Calculated properties

## TmIn3(111) [Pm-3m]/SrCu2O2(100) [I4_1/amd] Schottky contact
r²SCAN+rVV10 with HSE06 band edges results
remark: this method failed a lab check: a barrier's change between two metals on one substrate; 4f levels left out
n-type barrier height: 1.04 eV
p-type barrier height: 2.05 eV

## film of copper(100) [Fm-3m] on cadmium tin phosphide (100) [I-42d]
r²SCAN+rVV10 results
closest atomic contact across the interface: 2.21 Å
interfacial dipole shift: -0.254 eV

## film of beryllium sulfide (110) [F-43m] on barium peroxide (001) [I4/mmm]
r²SCAN+rVV10 results
work per unit area to separate the interface into two free surfaces: 0.447 J m-2
closest atomic contact across the interface: 1.59 Å
interfacial dipole shift: 1.18 eV

## PZT 50/50 (110) [I4mm] [perovskite (100)]/zinc gallium telluride (100) [I-4] interface
r²SCAN+rVV10 with HSE06 band edges results
valence band offset Ev(Pb2ZrTiO6) − Ev(ZnGa2Te4): -0.130 eV

## P-31m SrSb2O6(10-11) on R-3c Al2O3(01-12)
r²SCAN+rVV10 with HSE06 band edges results
valence band offset Ev(SrSb2O6) − Ev(Al2O3): -0.292 eV
conduction band offset Ec(SrSb2O6) − Ec(Al2O3): -3.63 eV

## ScNiSb(110) [F-43m]/cesium bromide (110) [Pm-3m] interface
r²SCAN+rVV10 with HSE06 band edges results
valence band offset Ev(ScNiSb) − Ev(CsBr): 3.98 eV
conduction band offset Ec(ScNiSb) − Ec(CsBr): -1.23 eV

## film of Ba2PCl(10-14) [R-3m] on barium nickelate (11-20) [P6_3/mmc], lattice match 2
r²SCAN+rVV10 results
work per unit area to separate the interface into two free surfaces: 1.37 J m-2
closest atomic contact across the interface: 1.61 Å
interfacial dipole shift: -1.27 eV

## platinum deposited on amorphous alumina
r2SCAN meta-GGA results
remark: a learned potential made the glass; this method failed a lab check: effective work function on HfO₂
effective workfunction Φ_eff: 5.49 eV